Calculated properties

tetragonal Ru2PtNiAl4 (P4mm); PET-OMat-S (machine-learned potential); shear modulus (Hill average) 88.83 GPa; Young's modulus (Hill average) 229.0 GPa; elastic constant C11 261.5 GPa; elastic constant C12 151.2 GPa; elastic constant C13 121.8 GPa; elastic constant C33 317.7 GPa
PtRh3Al (Imm2); SevenNet-l3i5 (machine-learned potential) (remark: doubtful: it relaxed to a cell whose proportions differ from the given one's by over 8%); shear modulus (Hill average) 46.08 GPa; Young's modulus (Hill average) 129.1 GPa; Poisson's ratio (Hill average) 0.401; longitudinal speed of sound in a polycrystal 4.785 km/s; transverse speed of sound in a polycrystal 1.947 km/s; elastic Debye temperature 269.1 K
tetragonal Au3Mg (I4/mmm); SevenNet-0 (machine-learned potential); shear modulus (Hill average) 8.75 GPa; Young's modulus (Hill average) 25.57 GPa; elastic constant C11 123.7 GPa; elastic constant C12 101.8 GPa; elastic constant C13 100.9 GPa; elastic constant C33 127.0 GPa
trigonal ordered ZnS0.25Te0.75 (P3m1); PET-OMat-S (machine-learned potential); shear modulus (Hill average) 21.76 GPa; Young's modulus (Hill average) 56.32 GPa; elastic constant C11 75.27 GPa; elastic constant C12 35.39 GPa; elastic constant C13 23.10 GPa; elastic constant C33 97.09 GPa
rhombohedral AgPO3 (R-3); DFT (PBEsol); shear modulus (Hill average) 52.15 GPa; Young's modulus (Hill average) 139.7 GPa; elastic constant C11 347.9 GPa; elastic constant C12 129.1 GPa; elastic constant C13 62.51 GPa
orthorhombic ordered In0.6Ga0.2Al0.2Sb (Imm2); PET-MAD-S 1.6 (machine-learned potential); shear modulus (Hill average) 23.21 GPa; Young's modulus (Hill average) 59.38 GPa; Poisson's ratio (Hill average) 0.279; Vickers hardness (empirical estimate) 3.505 GPa; longitudinal speed of sound in a polycrystal 3.764 km/s; transverse speed of sound in a polycrystal 2.083 km/s
hexagonal Ni3AuIn2 (P6/mmm); PET-OMat-S (machine-learned potential); shear modulus (Hill average) 36.26 GPa; Young's modulus (Hill average) 97.91 GPa; elastic constant C11 165.0 GPa; elastic constant C12 100.8 GPa; elastic constant C13 67.84 GPa; elastic constant C33 178.4 GPa
hexagonal Na3Ca3Sb2Bi (P-62m); PET-OMat-S (machine-learned potential); shear modulus (Hill average) 19.63 GPa; Young's modulus (Hill average) 48.51 GPa; elastic constant C11 51.85 GPa; elastic constant C12 18.71 GPa; elastic constant C13 17.72 GPa; elastic constant C33 64.33 GPa
hexagonal ScIrNiGa (P6_3mc); PET-OMat-S (machine-learned potential); shear modulus (Hill average) 45.53 GPa; Young's modulus (Hill average) 122.8 GPa; elastic constant C11 205.2 GPa; elastic constant C12 110.2 GPa; elastic constant C13 98.26 GPa; elastic constant C33 189.2 GPa
SnGeO3 (Cmcm); MACE-MPA-0 (machine-learned potential); shear modulus (Hill average) 21.86 GPa; Young's modulus (Hill average) 55.68 GPa; Poisson's ratio (Hill average) 0.273; longitudinal speed of sound in a polycrystal 3.578 km/s; transverse speed of sound in a polycrystal 1.998 km/s; elastic Debye temperature 271.5 K
B4P3As (P3m1); PET-OMat-S (machine-learned potential); shear modulus (Hill average) 144.3 GPa; Young's modulus (Hill average) 327.3 GPa; elastic constant C11 356.2 GPa; elastic constant C12 61.29 GPa; elastic constant C13 26.18 GPa; elastic constant C33 400.2 GPa
tetragonal YNb2Ru3 (P4/mmm); MACE-MPA-0 (machine-learned potential); shear modulus (Hill average) 52.18 GPa; Young's modulus (Hill average) 140.8 GPa; elastic constant C11 244.5 GPa; elastic constant C12 120.6 GPa; elastic constant C13 114.0 GPa; elastic constant C33 218.2 GPa
tetragonal ordered Sn0.5Ge0.5Se (P4/mmm); DFT-LDA; shear modulus (Hill average) 42.63 GPa; Young's modulus (Hill average) 104.5 GPa; elastic constant C11 117.9 GPa; elastic constant C12 63.26 GPa; elastic constant C13 8.85 GPa; elastic constant C33 172.6 GPa
hexagonal Ru6Ge2Si (P-62m); PET-OMat-S (machine-learned potential); shear modulus (Hill average) 69.75 GPa; Young's modulus (Hill average) 190.5 GPa; elastic constant C11 334.7 GPa; elastic constant C12 264.6 GPa; elastic constant C13 136.9 GPa; elastic constant C33 386.1 GPa
hexagonal ZrRhGa (P6_3/mmc); SevenNet-l3i5 (machine-learned potential); shear modulus (Hill average) 16.93 GPa; Young's modulus (Hill average) 48.88 GPa; energy relative to the P-62m structure 66.99 meV/atom; Poisson's ratio (Hill average) 0.443; longitudinal speed of sound in a polycrystal 4.411 km/s; transverse speed of sound in a polycrystal 1.409 km/s
Ag2SbAlTe4 (C2); PET-OMat-S (machine-learned potential); shear modulus (Hill average) 6.93 GPa; Young's modulus (Hill average) 19.58 GPa; Poisson's ratio (Hill average) 0.412; longitudinal speed of sound in a polycrystal 2.982 km/s; transverse speed of sound in a polycrystal 1.152 km/s; elastic Debye temperature 119.2 K
Cr2GaN (R-3m); MACE-MPA-0 (machine-learned potential); shear modulus (Hill average) 62.25 GPa; Young's modulus (Hill average) 161.2 GPa; energy relative to the P63/mmc structure 13.19 meV/atom; Poisson's ratio (Hill average) 0.295; longitudinal speed of sound in a polycrystal 5.489 km/s; transverse speed of sound in a polycrystal 2.961 km/s
Sc3RhCu2Ge3 (Amm2); SevenNet-l3i5 (machine-learned potential); shear modulus (Hill average) 41.34 GPa; Young's modulus (Hill average) 110.9 GPa; Poisson's ratio (Hill average) 0.341; longitudinal speed of sound in a polycrystal 5.141 km/s; transverse speed of sound in a polycrystal 2.524 km/s; elastic Debye temperature 331.0 K
orthorhombic CaV2O4 (Cmcm); r2SCAN meta-GGA (remark: not the ground state; doubtful: the cells may be in different spin or electronic states, so their differences needn't come from the stated change); shear modulus (Hill average) 121.5 GPa; Young's modulus (Hill average) 307.1 GPa
cubic HfB12 (Fm-3m); PET-OMat-S (machine-learned potential); shear modulus (Hill average) 209.4 GPa; Young's modulus (Hill average) 487.3 GPa; elastic constant C11 443.9 GPa; elastic constant C12 140.2 GPa; elastic constant C44 259.7 GPa; Poisson's ratio (Hill average) 0.164
tetragonal Ni2NbGe2 (I4/mmm); PET-OMat-S (machine-learned potential); shear modulus (Hill average) 46.42 GPa; Young's modulus (Hill average) 127.6 GPa; elastic constant C11 204.0 GPa; elastic constant C12 160.9 GPa; elastic constant C13 141.4 GPa; elastic constant C33 231.6 GPa
tetragonal Y4CGa2 (I4/mmm); DFT (PBEsol); shear modulus (Hill average) 30.20 GPa; Young's modulus (Hill average) 79.33 GPa; elastic constant C11 158.3 GPa; elastic constant C12 10.91 GPa; elastic constant C13 45.14 GPa; elastic constant C33 119.0 GPa
Cs4RbAuO2Se (P4/mmm); r2SCAN meta-GGA; shear modulus (Hill average) 8.73 GPa; Young's modulus (Hill average) 23.11 GPa; elastic constant C11 38.25 GPa; elastic constant C12 8.77 GPa; elastic constant C13 13.11 GPa
Mo2Co3Si (P63/mmc), on the lattice of Mn2Co3Si; PET-OMat-S (machine-learned potential); shear modulus (Hill average) 141.7 GPa; Young's modulus (Hill average) 356.2 GPa; elastic constant C11 448.7 GPa; elastic constant C12 138.0 GPa; elastic constant C13 142.9 GPa; elastic constant C33 449.7 GPa